First-principles data

Task: estimate the r2SCAN result for GePdTi (space group Pnma, no. 62).
Answer: area-weighted mean surface energy from the Wulff construction 1.73 J/m², Wulff area fraction of the main facet family 30 %, flatness of the equilibrium crystal shape 1.07, elongation ratio of the Wulff shape 1.06, sphericity of the Wulff shape 0.94 and formation energy at a particle size of 5 nm -0.521 eV atom⁻¹

Q: What does r2SCAN give for ordered PbZr0.5Ti0.5O3 (space group I4mm, no. 107)?
A: The area-weighted mean surface energy from the Wulff construction is 0.895 J/m² and the elongation ratio of the Wulff shape is 1.

Task: estimate the r2SCAN+rVV10 result for AsCdSbSn (space group I212121, no. 24).
Answer: area-weighted mean surface energy from the Wulff construction 0.60 J/m², flatness of the equilibrium crystal shape 1.004, elongation ratio of the Wulff shape 1.03, sphericity of the Wulff shape 0.96 and formation energy at a particle size of 5 nm 0.049 eV atom⁻¹

Task: estimate the r2SCAN+rVV10 result for CuBe2GaTe4 (space group I-4).
Answer: area-weighted mean surface energy from the Wulff construction 0.576 J/m², elongation ratio of the Wulff shape 1, sphericity of the Wulff shape 0.89 and formation energy at a particle size of 5 nm -0.259 eV atom⁻¹

Q: What does r2SCAN+rVV10 give for Ba3O7Ti2 (space group I4/mmm, no. 139)?
A: The area-weighted mean surface energy from the Wulff construction is 0.88 J/m², the Wulff area fraction of the main facet family is 50 %, the flatness of the equilibrium crystal shape is 1.88, the elongation ratio of the Wulff shape is 1, the sphericity of the Wulff shape is 0.83 and the formation energy at a particle size of 5 nm is -3.298 eV atom⁻¹.

Q: What does r2SCAN+rVV10 give for Cu2SiTe3 (space group Imm2, no. 44)?
A: The area-weighted mean surface energy from the Wulff construction is 0.499 J/m², the Wulff area fraction of the main facet family is 21 %, the flatness of the equilibrium crystal shape is 1.05, the elongation ratio of the Wulff shape is 1.04, the sphericity of the Wulff shape is 0.94 and the formation energy at a particle size of 5 nm is 0.014 eV atom⁻¹.

Task: estimate the r2SCAN result for BiSc2Se (space group P63/mmc, no. 194).
Answer: area-weighted mean surface energy from the Wulff construction 0.78 J/m², Wulff area fraction of the main facet family 41 %, flatness of the equilibrium crystal shape 1, elongation ratio of the Wulff shape 1.2, sphericity of the Wulff shape 0.94 and formation energy at a particle size of 5 nm -1.167 eV atom⁻¹

Q: What does r2SCAN+rVV10 give for InSSc3 (space group Pnma, no. 62)?
A: The area-weighted mean surface energy from the Wulff construction is 1.29 J/m², the Wulff area fraction of the main facet family is 21 %, the flatness of the equilibrium crystal shape is 1.048, the elongation ratio of the Wulff shape is 1.1, the sphericity of the Wulff shape is 0.96 and the formation energy at a particle size of 5 nm is -0.862 eV atom⁻¹.

Task: estimate the r2SCAN+rVV10 result for Rb2Zr3Te6 (space group C2/m).
Answer: area-weighted mean surface energy from the Wulff construction 0.41 J/m², Wulff area fraction of the main facet family 25 %, flatness of the equilibrium crystal shape 1.01, elongation ratio of the Wulff shape 1.03, sphericity of the Wulff shape 0.92 and formation energy at a particle size of 5 nm -1.059 eV atom⁻¹

Q: What does r2SCAN+rVV10 give for CuInMg2Se4 (space group I-42m, no. 121)?
A: The area-weighted mean surface energy from the Wulff construction is 0.61 J/m², the Wulff area fraction of the main facet family is 55 %, the flatness of the equilibrium crystal shape is 1, the elongation ratio of the Wulff shape is 1.08, the sphericity of the Wulff shape is 0.922 and the formation energy at a particle size of 5 nm is -0.850 eV atom⁻¹.

Task: estimate the r2SCAN+rVV10 result for Hf7O16Sr2 (space group R-3, no. 148) (face: (1 1 12)).
Answer: area-weighted mean surface energy from the Wulff construction 1.26 J/m², Wulff area fraction of the main facet family 85 %, flatness of the equilibrium crystal shape 1, elongation ratio of the Wulff shape 1.3, sphericity of the Wulff shape 0.84 and formation energy at a particle size of 5 nm -3.658 eV atom⁻¹

Task: estimate the r2SCAN result for N4Sc5 (space group C2/m, no. 12).
Answer: area-weighted mean surface energy from the Wulff construction 1.35 J/m², Wulff area fraction of the main facet family 67 %, flatness of the equilibrium crystal shape 1.001, elongation ratio of the Wulff shape 1.01, sphericity of the Wulff shape 0.81 and formation energy at a particle size of 5 nm -1.786 eV atom⁻¹

Task: estimate the r2SCAN result for C2OZr4 (space group C2/m, no. 12).
Answer: area-weighted mean surface energy from the Wulff construction 1.796 J/m², Wulff area fraction of the main facet family 55 %, flatness of the equilibrium crystal shape 1.24, elongation ratio of the Wulff shape 1.03, sphericity of the Wulff shape 0.85 and formation energy at a particle size of 5 nm -1.268 eV atom⁻¹

Task: estimate the PBEsol result for ordered Hg0.25Cd0.75Te (space group P-4m2, no. 115).
Answer: area-weighted mean surface energy from the Wulff construction 0.23 J/m², Wulff area fraction of the main facet family 38 %, flatness of the equilibrium crystal shape 1.46, elongation ratio of the Wulff shape 1, sphericity of the Wulff shape 0.88 and formation energy at a particle size of 5 nm -0.256 eV atom⁻¹

Task: estimate the r2SCAN result for Cu2Te3Ti (space group C2/m, no. 12).
Answer: area-weighted mean surface energy from the Wulff construction 0.24 J/m², Wulff area fraction of the main facet family 56 %, flatness of the equilibrium crystal shape 2.664, elongation ratio of the Wulff shape 1.18, sphericity of the Wulff shape 0.71 and formation energy at a particle size of 5 nm -0.432 eV atom⁻¹

Task: estimate the r2SCAN+rVV10 result for BeCdP4Si2 (space group I-42m, no. 121).
Answer: area-weighted mean surface energy from the Wulff construction 1.05 J/m², Wulff area fraction of the main facet family 55 %, flatness of the equilibrium crystal shape 1, elongation ratio of the Wulff shape 1, sphericity of the Wulff shape 0.95 and formation energy at a particle size of 5 nm -0.138 eV atom⁻¹

Q: What does r2SCAN+rVV10 give for InLa2Si2 (space group P4/mbm, no. 127)?
A: The area-weighted mean surface energy from the Wulff construction is 1.07 J/m², the Wulff area fraction of the main facet family is 36 %, the flatness of the equilibrium crystal shape is 1, the elongation ratio of the Wulff shape is 1.19, the sphericity of the Wulff shape is 0.94 and the formation energy at a particle size of 5 nm is -0.553 eV atom⁻¹.

Q: What does r2SCAN+rVV10 give for KO2Sc (space group R-3m, no. 166)?
A: The area-weighted mean surface energy from the Wulff construction is 0.81 J/m², the Wulff area fraction of the main facet family is 87 %, the flatness of the equilibrium crystal shape is 1, the elongation ratio of the Wulff shape is 1.05, the sphericity of the Wulff shape is 0.84 and the formation energy at a particle size of 5 nm is -2.990 eV atom⁻¹.

Task: estimate the r2SCAN result for YZrGa3 (space group Cmmm) (remark: with most of the surface rearranged).
Answer: area-weighted mean surface energy from the Wulff construction 0.926 J/m², Wulff area fraction of the main facet family 47 %, flatness of the equilibrium crystal shape 2.06, elongation ratio of the Wulff shape 1.02, sphericity of the Wulff shape 0.83 and formation energy at a particle size of 5 nm -0.432 eV atom⁻¹

Q: What does r2SCAN+rVV10 give for BiS2Sc4 (space group Pnma, no. 62)?
A: The area-weighted mean surface energy from the Wulff construction is 1.05 J/m², the Wulff area fraction of the main facet family is 32 %, the flatness of the equilibrium crystal shape is 1.127, the elongation ratio of the Wulff shape is 1.03, the sphericity of the Wulff shape is 0.93 and the formation energy at a particle size of 5 nm is -1.306 eV atom⁻¹.

Task: estimate the r2SCAN result for IrOTi3 (space group I4/mcm, no. 140).
Answer: area-weighted mean surface energy from the Wulff construction 2.10 J/m², flatness of the equilibrium crystal shape 1, elongation ratio of the Wulff shape 1.09, sphericity of the Wulff shape 0.98 and formation energy at a particle size of 5 nm -1.378 eV atom⁻¹

Q: What does PBEsol give for AlHf3N2 (space group P63/mmc, no. 194)?
A: The area-weighted mean surface energy from the Wulff construction is 2.032 J/m², the Wulff area fraction of the main facet family is 49 %, the flatness of the equilibrium crystal shape is 1, the elongation ratio of the Wulff shape is 1.23, the sphericity of the Wulff shape is 0.93 and the formation energy at a particle size of 5 nm is -1.167 eV atom⁻¹.

Q: What does r2SCAN+rVV10 give for Ag2InY (space group Fm-3m, no. 225)?
A: The area-weighted mean surface energy from the Wulff construction is 1.383 J/m², the flatness of the equilibrium crystal shape is 1, the elongation ratio of the Wulff shape is 1, the sphericity of the Wulff shape is 0.98 and the formation energy at a particle size of 5 nm is -0.200 eV atom⁻¹.

Q: What does r2SCAN give for Hf3ScSi4 (space group Pm, no. 6)?
A: The area-weighted mean surface energy from the Wulff construction is 1.673 J/m², the flatness of the equilibrium crystal shape is 1.07, the elongation ratio of the Wulff shape is 1.12, the sphericity of the Wulff shape is 0.90 and the formation energy at a particle size of 5 nm is -0.614 eV atom⁻¹.

Task: estimate the r2SCAN result for Hf2NZr (space group R-3m, no. 166).
Answer: area-weighted mean surface energy from the Wulff construction 1.844 J/m², flatness of the equilibrium crystal shape 1, elongation ratio of the Wulff shape 1.07, sphericity of the Wulff shape 0.93 and formation energy at a particle size of 5 nm -0.708 eV atom⁻¹

Q: What does r2SCAN give for Co2ZnZr2 (space group P4/mbm, no. 127)?
A: The area-weighted mean surface energy from the Wulff construction is 1.81 J/m², the Wulff area fraction of the main facet family is 40 %, the flatness of the equilibrium crystal shape is 1, the elongation ratio of the Wulff shape is 1, the sphericity of the Wulff shape is 0.96 and the formation energy at a particle size of 5 nm is -0.001 eV atom⁻¹.

Task: estimate the r2SCAN result for Al4Fe3Mn2 (space group C2/m, no. 12).
Answer: area-weighted mean surface energy from the Wulff construction 1.83 J/m², Wulff area fraction of the main facet family 30 %, flatness of the equilibrium crystal shape 1.02, elongation ratio of the Wulff shape 1.1, sphericity of the Wulff shape 0.93 and formation energy at a particle size of 5 nm -0.008 eV atom⁻¹

Task: estimate the PBEsol result for Bi4Sc5Te (space group I4/m, no. 87).
Answer: area-weighted mean surface energy from the Wulff construction 0.514 J/m², flatness of the equilibrium crystal shape 1, elongation ratio of the Wulff shape 1, sphericity of the Wulff shape 0.81 and formation energy at a particle size of 5 nm -0.715 eV atom⁻¹

Q: What does r2SCAN+rVV10 give for chalcopyrite MgP2Si (space group I-42d, no. 122) (face: (2 1 1))?
A: The area-weighted mean surface energy from the Wulff construction is 1.04 J/m², the Wulff area fraction of the main facet family is 56 %, the flatness of the equilibrium crystal shape is 1.05, the elongation ratio of the Wulff shape is 1, the sphericity of the Wulff shape is 0.92 and the formation energy at a particle size of 5 nm is -0.342 eV atom⁻¹.

Task: estimate the r2SCAN result for Mn3Pd7 (space group Cmmm, no. 65).
Answer: area-weighted mean surface energy from the Wulff construction 1.60 J/m², flatness of the equilibrium crystal shape 1.01, elongation ratio of the Wulff shape 1.011, sphericity of the Wulff shape 0.93 and formation energy at a particle size of 5 nm -0.216 eV atom⁻¹

Task: estimate the r2SCAN+U result for clinopyroxene CaGe2NiO6.
Answer: area-weighted mean surface energy from the Wulff construction 1.04 J/m², Wulff area fraction of the main facet family 43 %, flatness of the equilibrium crystal shape 1.23, elongation ratio of the Wulff shape 1.172, sphericity of the Wulff shape 0.90 and formation energy at a particle size of 5 nm -2.054 eV atom⁻¹

Q: What does r2SCAN+rVV10 give for ZnBeTe2 (space group P-4m2) (face: (0 0 1))?
A: The area-weighted mean surface energy from the Wulff construction is 0.49 J/m², the Wulff area fraction of the main facet family is 69 %, the flatness of the equilibrium crystal shape is 1.01, the elongation ratio of the Wulff shape is 1, the sphericity of the Wulff shape is 0.90 and the formation energy at a particle size of 5 nm is -0.377 eV atom⁻¹.